Simulation summary

r²SCAN+rVV10 predicts that Ag3As2 [R-3m] has a magnetic moment per atom of 0.00 μ_B/atom.
r2SCAN predicts that the (110) surface of LiGaS2 [I-42d] has a specific surface energy of 0.58 J m-2.
r²SCAN+DMFT at 600 K predicts that Ni2Pd15Sr7 [P-3m1] (double counting: following, bands: r2scan, kelvin: 600) has a percentage of magnetic-ion-derived states at the poorer edge of the DMFT gap Eg, reported as 0 if Eg is zero or set by a wide band of 0.00 %.
r2SCAN gives the B2Be5CSi(116) surface [I-4m2] a specific surface energy of 1.86 J m-2.
r2SCAN gives the B4CSc3(10-17) surface [R-3m] a specific surface energy of 2.11 J m-2.
r2SCAN predicts that BaMn2OSe2 [P4/mmm] has a maximum local magnetic moment of 3.92 μ_B, a saturation magnetic polarisation Js of 0.00 T and an energy gain of the FM state over the most stable alternative spin configuration of -170.4 meV per magnetic atom.
r2SCAN gives O8V7 [I-42m] an average volume per atom of 9.9 Å^3/atom.
r²SCAN+rVV10 predicts that AlZrMoS5 [P3] has a formation enthalpy of -1.29 eV per atom.
HSE06 fit to orders gives CuFeO2 [Pca21] (transition: Néel) a Curie-Weiss temperature from HSE06 energy mapping of -965 K.
r2SCAN gives Fe3Sc2Si3 [P4/nmm] a mass per unit volume of 4.77 g cm⁻³, a decomposition energy (negative if stable) of 19 meV/atom, an E_coh of 5.07 eV per atom and a total DOS at the Fermi energy of 0.43 per eV per atom.
r2SCAN gives HfO6RuZn [P321] a mass per unit volume of 7.35 g cm⁻³, a decomposition energy (negative if stable) of 111 meV/atom, an E_coh of 5.40 eV per atom and a total DOS at the Fermi energy of 0.26 per eV per atom.
r²SCAN+U+rVV10 gives F8MoV [P21] a mass per unit volume of 3.59 g cm⁻³ and a decomposition energy (negative if stable) of 6 meV/atom.
PBEsol+DMFT at 300 K, paramagnetic gives N2ScV [I41/amd] (double counting: following, bands: pbesol, kelvin: 300) a theoretical paramagnetic-phase band gap from dynamical mean-field theory of 0.0 eV, a ratio of the DMFT effective mass to the band mass of 2.08, an electronic specific heat coefficient γ per formula unit from dynamical mean-field theory of 11.2 mJ/(mol K²), a maximum persistent local magnetic moment along one axis in the paramagnetic state (DMFT) of 0.52 μ_B and a largest instantaneous local magnetic moment along one axis from DMFT of 1.87 μ_B.
r2SCAN gives BaNi4Ta4 [Cmme] (spin-paired calculation) a theoretical E_gap of 0.00 eV.
r2SCAN predicts that FeGa4 [Im-3m] has a maximum local magnetic moment of 1.91 μ_B, a saturation magnetic polarisation Js of 0.25 T, a modulus of the electron spin polarization P(EF) of 66 % and an energy gain of the FM state over the most stable alternative spin configuration of 215.6 meV per magnetic atom.
r²SCANh gives H6PrY3 [P-3m1] (remark: the crystal is unstable) a decomposition energy per H2 released of 2.39 eV per molecule.
r²SCAN+D4 gives C10F6N2Se [P21] a mass per unit volume of 2.42 g cm⁻³ and a decomposition energy (negative if stable) of 330 meV/atom.
r2SCAN gives FO9Se2YZr5 [Pmm2] a theoretical E_gap of 1.68 eV.
r2SCAN predicts that Ba2Ni3 [P-3m1] has a mass per unit volume of 5.38 g cm⁻³, an E_coh of 3.62 eV per atom and a total DOS at the Fermi energy of 0.74 per eV per atom.
r2SCAN predicts that Hf2B [P63/mmc] has an average volume per atom of 16.2 Å^3/atom.
r²SCAN+rVV10 gives AuP5Sb4 [P1] a formation enthalpy of 0.03 eV per atom.
r2SCAN predicts that B3CMnSc [Pbam] has a magnetic moment per atom of 0.00 μ_B/atom.
r2SCAN gives B2La3 [P4/mbm] (spin-paired calculation) an average volume per atom of 24.3 Å^3/atom.
HSE06 predicts that CsPbAsSe3 [P213] has a theoretical E_gap of 1.82 eV.